Computed values

When BiAsF$_{10}$ (P4/m) is calculated with PBE+D3 (remark: doubtful), the harmonic average of the effective mass of holes over crystal directions is 7.274 m_0.
We ran vdW-DF-cx on Ta$_3$NbN$_4$O$_4$ (Cm) (remark: doubtful) and found that its harmonic average of the effective mass of holes over crystal directions is 1.083 m_0.
When In2GaB3N3P3 (P31m) is calculated with r2SCAN meta-GGA, the harmonic average of the effective mass of holes over crystal directions is 0.335 m_0, the VRH shear modulus G is 93.23 GPa, the Young's modulus (Voigt–Reuss–Hill average) is 231.3 GPa, the ω$_{max}$(Γ) of the simulation cell is 892.1 cm-1 and the ΔH$_{mix}$ relative to InBNP (P3m1) and GaBNP (P3m1) is -3.165 meV per atom.
When Al$_4$PBi$_2$Sb (I$\bar{4}$2m) is calculated with DFT (PBEsol), the harmonic average of the effective mass of holes over crystal directions is 0.115 m_0.
When YBiSbO$_4$Br (I4/mmm) is calculated with r2SCAN meta-GGA, the harmonic average of the effective mass of holes over crystal directions is 1.118 m_0 and the ΔH$_{mix}$ relative to YBi$_2$O$_4$Br (P4/mmm) and YSb$_2$O$_4$Br (P4/mmm) is -19.30 meV per atom.
We ran DFT (PBE) on Ge$_3$SnSi$_2$N$_8$ (Pm) (remark: doubtful) and found that its harmonic average of the effective mass of holes over crystal directions is 1.833 m_0.
We ran DFT (PBEsol) on ScBiO$_2$Se (Cmcm) and found that its harmonic average of the effective mass of holes over crystal directions is 0.455 m_0 and its ω$_{max}$(Γ) of the simulation cell is 606.9 cm-1.
We ran r2SCAN meta-GGA on Bi$_4$O$_4$TeSe (Cmmm) and found that its harmonic average of the effective mass of holes over crystal directions is 0.431 m_0, its VRH shear modulus G is 32.15 GPa, its Young's modulus (Voigt–Reuss–Hill average) is 85.37 GPa and its ω$_{max}$(Γ) of the simulation cell is 458.2 cm-1.
We ran DFT (PBEsol) on Pb$_6$SSe$_2$Te$_3$ (C2/m) (remark: doubtful) and found that its harmonic average of the effective mass of holes over crystal directions is 0.102 m_0.
We ran r2SCAN meta-GGA on SnGeSi$_{14}$ (Cm) and found that its harmonic average of the effective mass of holes over crystal directions is 0.224 m_0 and its ΔH$_{mix}$ relative to GeSi$_7$ (C2/m) and SnSi$_7$ (C2/m) is 3.077 meV per atom.
When MoSeTe (P6$_3$mc) is calculated with DFT-LDA, the harmonic average of the effective mass of holes over crystal directions is 1.177 m_0.
We ran DFT (PBEsol) on Sc$_2$In$_2$AlN$_5$ (C2/m) (remark: doubtful) and found that its harmonic average of the effective mass of holes over crystal directions is 0.709 m_0.
When a 2D form of NbMoReS$_6$ (Cm) (2 layers) is calculated with DFT (PBE), the harmonic average of the effective mass of holes over crystal directions is 1.387 m_0.
When Cs$_2$AgBiI$_5$Br (I4mm) is calculated with DFT (PBEsol), the harmonic average of the effective mass of holes over crystal directions is 0.312 m_0, the VRH shear modulus G is 8.65 GPa, the Young's modulus (Voigt–Reuss–Hill average) is 23.05 GPa, the ω$_{max}$(Γ) of the simulation cell is 141.7 cm-1, the Poisson's ratio (Voigt–Reuss–Hill average) is 0.333 and the longitudinal acoustic velocity (polycrystalline average) is 2.571 km s⁻¹.
We ran PBEsol+D3 on a sheet of 4H-SnS2 (P63mc) (2 layers) and found that its harmonic average of the effective mass of holes over crystal directions is 0.458 m_0.
When Ga2LuAlO6 (R3) is calculated with DFT (PBEsol), the harmonic average of the effective mass of holes over crystal directions is 1.803 m_0, the VRH shear modulus G is 85.16 GPa, the Young's modulus (Voigt–Reuss–Hill average) is 223.3 GPa, the ω$_{max}$(Γ) of the simulation cell is 665.9 cm-1, the Poisson's ratio (Voigt–Reuss–Hill average) is 0.311 and the longitudinal acoustic velocity (polycrystalline average) is 6.623 km s⁻¹.